Computed values

At the ωB97M-V//r²SCAN+rVV10 level, the reaction AlH2* + F* + H2(g) → AlH3* + HF(g) at a top Al atom (originally bonded to 6 F) on alpha-AlF₃ (01-12), 6-fold coordinated site (surface area of 1.92 nm² per cell) (remark: not checked against measurements) shows a reaction energy of ligand uptake of 2.24 eV.